PBEsol gives CoNiCu4 [P2/m] a DOS within ~0.4 eV of E_F of 0.764 states/eV per atom, a spin polarisation of the electronic states near the Fermi level of -44.40 %, a maximum zone-centre vibrational frequency of the computational cell of 284.3 1/cm, a largest local spin magnetic moment μ_spin of 1.511 μB and a mixing energy relative to NiCu2 and CoCu2 in the P-3m1 structure of 10.91 meV per atom.
LDA gives TiNbMnRu [Cmm2] a DOS within ~0.4 eV of E_F of 0.433 states/eV per atom.
LDA gives Mn2FeHf3Sb6 [P-31m] a DOS within ~0.4 eV of E_F of 0.840 states/eV per atom, a spin polarisation of the electronic states near the Fermi level of -21.78 % and a largest local spin magnetic moment μ_spin of 3.320 μB.
PBEsol+U predicts that EuMg2Au [Cmcm] has a DOS within ~0.4 eV of E_F of 0.529 states/eV per atom, a spin polarisation of the electronic states near the Fermi level of 5.18 % and a largest local spin magnetic moment μ_spin of 6.762 μB.
r2SCAN-L gives Zr4In [I4/m] a DOS within ~0.4 eV of E_F of 1.148 states/eV per atom.
r2SCAN predicts that ordered Co2Si0.5Ge0.5 [Imma] (lattice fixed to that of Pd4SiGe) has a DOS within ~0.4 eV of E_F of 0.888 states/eV per atom, a spin polarisation of the electronic states near the Fermi level of -43.49 % and a largest local spin magnetic moment μ_spin of 1.961 μB.
PBEsol gives Ta2CrMn2Co [C2/m] a DOS within ~0.4 eV of E_F of 1.259 states/eV per atom, a modulus of rigidity (Hill average) of 109.3 GPa, a polycrystalline Young's modulus (Hill) of 289.3 GPa, a maximum zone-centre vibrational frequency of the computational cell of 343.6 1/cm, a mixing energy relative to Ta2CrMn3 and Ta2CrCo3 in the R-3m structure of -10.94 meV per atom and a Poisson's ratio (Hill) of 0.323.
HSEsol predicts that Ti2TaNbGe4As4 [I4mm] has a DOS within ~0.4 eV of E_F of 0.219 states/eV per atom.
PBEsol gives ordered SnSb1.5As1.5 [Fmm2] a DOS within ~0.4 eV of E_F of 0.430 states/eV per atom and a maximum zone-centre vibrational frequency of the computational cell of 154.4 1/cm.
optB88-vdW gives CaYZn [Cm] a DOS within ~0.4 eV of E_F of 0.950 states/eV per atom.
r2SCAN gives Mn4Fe2AlPb [I4/mmm] a DOS within ~0.4 eV of E_F of 0.701 states/eV per atom, a spin polarisation of the electronic states near the Fermi level of -42.10 % and a largest local spin magnetic moment μ_spin of 3.697 μB.
LAK gives Y3NiAl4 [Im-3m] a DOS within ~0.4 eV of E_F of 0.727 states/eV per atom.
MN15-L predicts that VW [Fd-3m] ((2+2) SL) has a DOS within ~0.4 eV of E_F of 0.910 states/eV per atom.
PBEsol gives Pt6SnPb5 [R32] ((0001) biaxial strain, ε = -0.75%) a DOS within ~0.4 eV of E_F of 0.441 states/eV per atom, a strain energy of 1.631 meV per atom and a mean biaxial stress (tension positive) of -1.593 GPa.
HSE06 gives SrZn4Pd [P-6m2] a DOS within ~0.4 eV of E_F of 0.413 states/eV per atom, a maximum zone-centre vibrational frequency of the computational cell of 191.0 1/cm and a mixing energy relative to SrZn5 and SrPd5 in the P6/mmm structure of -148.4 meV per atom.
LDA predicts that Mg2Ta2IBr7 [Cm] (on the lattice of Mg2V2IBr7) has a DOS within ~0.4 eV of E_F of 0.424 states/eV per atom.